amorphous SiO2 with 4.1 OH per nm², trimethylaluminium adsorbed on a full inhibitor layer of (dimethylamino)trimethylsilane (bound by SiMe3(NMe2) + H* → SiC3H9* + C2H7N; 2.8 per nm²), 1.45 nm² cell by transition-state theory on optB88-vdW//r2SCAN+rVV10 (remark: not checked against measurements; one patch of a glass that a learned potential made; the slab has a lower form; with estimated vibrations) -> Arrhenius E<sub>a</sub> for molecular desorption at 250 °C 0.56 eV, log10(k<sub>des</sub>/s⁻¹) for molecular desorption at 150 °C 9.1, log10(k<sub>des</sub>/s⁻¹) for molecular desorption at 250 °C 10.4, log10(k<sub>des</sub>/s⁻¹) for molecular desorption at 350 °C 11.3
aqueous cleavage of the P-O bond of [PH(O)2-OCH2CH3]⁻ by OH⁻, 3 further explicit waters, etchant at 1 mol/L, associative path by ωB97M-V/C-PCM//B3LYP-D4 (remark: this method missed its lab check; continuum solvation is poor at so high a charge) -> Gibbs energy of activation at 25 °C taken as the largest increase from the reactants or any preceding minimum 129.1 kJ/mol, lg(k/s⁻¹) per bond from Eyring theory at 25 °C and c(etchant) = 1 mol/L -9.8
YCp3 adsorbed on hydroxylated α-Al2O3(0001), with 15.3 bridging OH per nm², coverage 0.73 per nm², intact by r2SCAN+rVV10 -> d<sub>min</sub>(H_ads···O_surf), nonbonded 2.27 Å, largest change in Y-C bond length on adsorption 0.059 Å, largest change in C–C bond distance upon adsorption 0.014 Å
clean W(100), one impact of a neutral 8 eV He atom, incident along the normal, on a line that passes 0.42 Å from W at the top and 1.76 Å from W 1.5 Å below the top, slab at 0 K, depths below the host's highest atom, negative above it by r2SCAN molecular dynamics (remark: one trajectory, not a mean) -> net potential-energy increase ΔE<sub>p</sub> after 20.2 fs 0.65 eV, net potential-energy increase ΔE<sub>p</sub> after 23.7 fs 0.31 eV, net potential-energy increase ΔE<sub>p</sub> after 27.1 fs 0.14 eV, net potential-energy increase ΔE<sub>p</sub> after 30.6 fs 0.10 eV, net potential-energy increase ΔE<sub>p</sub> after 34 fs 0.12 eV, net potential-energy increase ΔE<sub>p</sub> after 79.2 fs 0.39 eV
an isolated pair of neutral Cl and Ga atoms, lowest electronic state found, relative to the separate atoms by scalar-relativistic r2SCAN (remark: not checked against measurements) -> interatomic potential at 1.8 Å -3.140 eV, interatomic potential at 2 Å -4.577 eV
Ca<sub>3</sub>Ni<sub>4</sub>Ga<sub>4</sub> [I-43m, no. 217], r2SCAN structure by LAK + Boltzmann transport with a constant mean free path (remark: the same calculation in r2SCAN missed its lab check) -> apparent carrier concentration from the magnitude of the mean Hall coefficient at 295 K 1.90 ×10²² cm⁻³, Hall mobility per nm of mean free path at 295 K 1.46 cm2/V·s
substitutional S at the Al site of the Σ5 (210)[001] symmetric tilt grain boundary in CsCl-type NiAl, one solute atom per 0.73 nm² by PBEsol (remark: not checked against measurements) -> change in Griffith work of interfacial separation per solute atom (Rice-Wang, negative if embrittling), solute at the energetically preferred site on either fracture surface -1.85 eV
the gas-phase dissociative ionization e⁻ + Ir(C5Me5)(cod) → Ir(C5Me5)⁺ + cod + 2 e⁻, cod: 1,5-cyclooctadiene by B2GP-PLYP-D3(BJ)//ωB97X-D3(BJ) (remark: not checked against measurements) -> reaction threshold energy from thermochemistry at 0 K 11.19 eV
gaseous (tert-butylimido)tris(dimethylamido)tantalum (Ta(NtBu)(NMe2)3), Ta atom (bonded to 4 N), isolated molecule by r2SCAN on r2SCAN+rVV10 geometries -> Ta Bader charge (ground state) 2.40 e, Bader charge of Ta with the core hole (hole charge included) 2.17 e
clean anatase TiO<sub>2</sub>(101) surface, Cl atom (in ClMoO2; bonded to Mo, and to Ti of the surface) of the adsorbed product of the step MoO2Cl2 → MoO2Cl* + Cl*, coverage 0.86 per nm² by PBEsol ΔSCF on r2SCAN+rVV10 geometries (remark: not checked against measurements; the product may have lower forms) -> Cl 2p3/2 core-electron binding energy shift (ΔCEBE) relative to Cl bound to Mo in an isolated MoO<sub>2</sub>Cl<sub>2</sub> molecule -1.47 eV
Al(CH₃)₂Cl₂* + RhCl₂* -> Al(CH₃)Cl₂* + Rh(CH₃)Cl₂* on Al/Rh-terminated RhAl (110) by r2SCAN+rVV10//rev-vdW-DF2 (remark: this method puts whole depositions too far uphill) -> reaction energy E<sub>rxn</sub>, non-interacting separate adsorbates -0.24 eV
SiBr<sub>2</sub>I<sub>2</sub>* → SiBr<sub>2</sub>I* + I* on the Si-terminated NbSi<sub>2</sub>(10-12) surface by rev-vdW-DF2 (remark: not checked against measurements) -> reaction energy E<sub>rxn</sub>, non-interacting separate adsorbates -1.68 eV
the reaction 6 Al(CH3CH(CH2)CH3)3(g) + 1/2 [ScBr3]2(g) → Al3Sc(s) + 3 Al(CH3CH(CH2)CH3)2Br(g) + 12 CH3C(CH2)CH3(g) + 6 H2(g) by r2SCAN+rVV10//rev-vdW-DF2 (remark: this method missed its lab check, putting depositions too far uphill) -> reaction energy without zero-point or thermal corrections 9.32 eV, Gibbs free energy change at 200 °C for gaseous reactants and products each at 1 bar -2.62 eV, Gibbs free energy change at 300 °C for gaseous reactants and products each at 1 bar -4.74 eV, Gibbs free energy change at 400 °C for gaseous reactants and products each at 1 bar -6.88 eV
mono-H-terminated Si(100)-(2×1) (one H bonded to each dimer atom), etch step (*Si)2(*SiH)SiF + HCl(g) → (*Si)(*SiH)SiClF + *SiH (HCl breaking the Si-Si back bond), 1.18 nm² cell by ωB97M-V//r2SCAN+rVV10 (remark: not checked against measurements) -> adsorption energy before reaction (negative if bound) -0.29 eV, reaction energy from the separated reactants to the product -0.51 eV
CCHCCHCHCC adsorbed on Ru(0001) by rev-vdW-DF2 -> smallest bond length between C of the adsorbate and Ru of the surface 1.99 Å, maximum C-C bond length within the adsorbate 1.46 Å
amorphous HfO<sub>2</sub> surface with OH at an areal density of 6.7 nm⁻², surface O atom (bonded to 2 H and Hf; donating an H bond to O; 1.1 Å below the adsorbate-free surface's top heavy atom) beside intact adsorbed TaCl5, coverage 0.84 per nm² by r2SCAN+rVV10 (remark: one small patch, and a learned potential made the glass; a bond of the surface opens) -> length of the shortest oxygen–hydrogen bond 0.96 Å, largest bond length d(O–H) 1.03 Å, bonded O–Hf distance 2.17 Å, H···acceptor distance of the hydrogen bond donated to O 1.45 Å
wurtzite AlN [P6<sub>3</sub>mc, no. 186], As replacing Al by HSE06 (remark: a charge may not be stable; a further charge may be stable) -> lowest value of q among the stable charge states -4 e
MoBr<sub>4</sub> on a tetragonal MoSi<sub>2</sub>(110) surface terminated by both Mo and Si atoms by optB88-vdW//rev-vdW-DF2 (remark: the same calculation in rev-vdW-DF2 missed its lab check) -> adsorption energy (negative values indicate binding) -5.34 eV, formation energy E<sub>f</sub> with respect to solid molybdenum and gaseous HBr and H<sub>2</sub> -6.51 eV
gaseous MgF2 by PBE0-D3(BJ) -> Mg-F internuclear separation (center-ligand) 1.747 Å, IAO charge on the central Mg 1.79 e, q<sub>Bader</sub>(Mg), central atom 1.78 e
Si<sub>30</sub>C<sub>10</sub>O<sub>55</sub>H<sub>30</sub> supercell representing OSG (SiCOH) with 1 terminal methyl per 3 Si, reaction Si-O + H2O → Si-OH + H-O of one molecule with one Si-O bond, at one 1.63 Å bond picked for a low product, with the attacked Si bonded to 3 O and 1 C, and the leaving O to 2 Si at an angle of 151° to the bond by transition-state theory on r2SCAN+rVV10 (remark: not checked against measurements; the glass is a bond-switching model; may be several orders of magnitude too high; no tunnelling or back reaction) -> log10 of the rate constant in s⁻¹ from the pre-reaction complex at 25 °C -2.1, log10 of the reaction rate per bond in s⁻¹ at 25 °C, in equilibrium with the gas at 1 bar -11.3
gaseous B(OiPr)2, name: diisopropoxoboron by ωB97M-V//ωB97X-D3(BJ) -> energy change on structural relaxation of the cation after vertical ionization -2.04 eV, anion relaxation energy (E<sub>relaxed</sub> − E<sub>neutral</sub> geometry) -0.32 eV
La-doped rutile TiO<sub>2</sub> with 1 La replacing Ti and 1 interstitial H per 8 formula units, lowest arrangement found, stress-free, space group P1, the ideal rutile cell's axes a ≤ b, single domain at 0 K and fixed strain by LDA (remark: the same calculation in r2SCAN+rVV10 missed its lab check; the rutile cell is partly reconstructed; undoped rutile TiO2 comes out much too soft) -> average static dielectric constant 35.9, static dielectric constant ε<sub>0</sub> in the a direction 30.0, static dielectric constant along b 30.6, static permittivity ε<sub>c</sub> 47.1
gas-phase ion-pair formation e⁻ + SnMe2Br2 → SnMe2Br⁺ + Br⁻ + e⁻ by r2SCAN-D4//ωB97X-D3(BJ) (remark: not checked against measurements) -> reaction threshold energy from thermochemistry at 0 K 7.10 eV
clean Cu(110), inhibitor layer of aniline (bound by aniline → C6H6N* + ½ H2), 1.08 nm² cell, 0.9 molecules per nm² by r2SCAN+rVV10 -> mean N-Cu bond length to the surface 1.99 Å, mean C-Cu bond length to the surface 2.28 Å, mean net Bader charge of the largest adsorbed fragment per molecule -0.54 e, difference in cell dipole moment, inhibited minus uninhibited surface (positive if its positive end points outward) 0.44 e Å
Y-doped polar orthorhombic ZrO<sub>2</sub> (Pca2₁) with Y on 6.25% of cation sites and charge-compensating vacancies on 1.56% of O sites, (111) film at -1% biaxial strain, one quasi-random Zr30Y2O63 cell by r2SCAN+rVV10 -> ⟨Z*⟩ of Y 3.99 e, ⟨Z*⟩ of Zr 5.34 e, ⟨Z*⟩ of O -2.67 e
amorphous In-Ga-Zn oxide (In:Ga:Zn = 1:4:1), Ga atom (bonded to 6 O; 3.69 Å from the defect) at interstitial H (charge +1; as a hydroxyl; nearest metals Ga at 2.3 Å, Zn at 2.5 Å, Ga at 2.5 Å, Ga at 2.5 Å and Zn at 2.8 Å) by r2SCAN (remark: not checked against measurements; a learned potential made the glass; without the cell's charged background, about 0.2 eV higher per unit of positive charge; with the core hole its sign may differ) -> initial-state Ga 1s core-level shift (CLS) from the mean Ga binding energy in the defect-free film -0.52 eV, initial-state Ga 1s core-level binding energy shift relative to the same atom in the defect-free structure 0.06 eV
wurtzite-type AlN with magnesium substituted on 8.33% and hafnium on 8.33% of the cation sites, (0001) film at -1% biaxial strain, one quasi-random Al40Mg4Hf4N48 cell by PBEsol (remark: the same calculation in r2SCAN+rVV10 missed its lab check) -> electromechanical coupling coefficient k_t² 9.2 %
β-Si<sub>3</sub>N<sub>4</sub>(0001) surface with 6.0 NH<sub>2</sub>/nm² and 6.0 NH/nm², reaction N-H* + Si2Cl6 → N-SiCl3* + SiHCl3 (first ligand exchange; SiCl3 = trichlorosilyl), 1.50 nm² cell by transition-state theory on HSE06-D3(BJ)//r2SCAN+rVV10 (remark: r2SCAN+rVV10 missed its lab check on barriers; a higher saddle may lie on the way; other bonds change too) -> common logarithm of the rate constant in s⁻¹ for the adsorbed reactant to cross the barrier at 100 °C -2.0, common logarithm of the rate constant in s⁻¹ for the adsorbed reactant to cross the barrier at 200 °C 1.3, common logarithm of the rate constant in s⁻¹ for the adsorbed reactant to cross the barrier at 300 °C 3.5, common logarithm of the rate constant in s⁻¹ for the adsorbed reactant to cross the barrier at 400 °C 5.0
hexagonal SiC (4H, P6₃mc) with 1.3×10²¹ Sb atoms/cm³ occupying 2.78% of the C positions, periodic array of neutral dopants, site beside 4 Si (hexagonal), at the undoped r2SCAN lattice, site symmetry 3m by r2SCAN (remark: not checked against measurements; another form is close in energy, and other methods may prefer it) -> spin-orbit correction to the Fermi energy measured from the conduction band minimum of the undoped host with rigid bands at the same electron density 0.000 eV
wurtzite InN, Fe replacing In by r2SCAN -> minimum Fe–N interatomic distance in charge state +3 1.78 Å, off-center displacement of Fe (charge state +3) 0.01 Å, minimum Fe–N interatomic distance in charge state +2 1.85 Å, off-center displacement of Fe (charge state +2) 0.01 Å, minimum Fe–N interatomic distance in charge state +1 1.94 Å, off-center displacement of Fe (charge state +1) 0.01 Å
zircon-type ZrSiO<sub>4</sub>, Mg replacing Zr, with the pure elements as reservoirs by rev-vdW-DF2 with HSE06 band edges (remark: not checked against measurements) -> defect formation energy with E<sub>F</sub> halfway between the VBM and CBM 4.33 eV, stable charge state q at midgap E<sub>F</sub> -2 e
the gas-phase protolysis RhH(CO)4 + HI → RhI(CO)4 + H2 by ωB97M-V//ωB97X-D3(BJ) (remark: this method missed its lab check on transition metals' reaction enthalpies) -> ΔH of reaction at 298 K -36.2 kJ/mol, reaction Gibbs energy Δ<sub>r</sub>G at 100 °C and 1 bar -25.5 kJ/mol, reaction Gibbs energy Δ<sub>r</sub>G at 200 °C and 1 bar -22.5 kJ/mol, reaction Gibbs energy Δ<sub>r</sub>G at 300 °C and 1 bar -19.8 kJ/mol, reaction Gibbs energy Δ<sub>r</sub>G at 400 °C and 1 bar -17.1 kJ/mol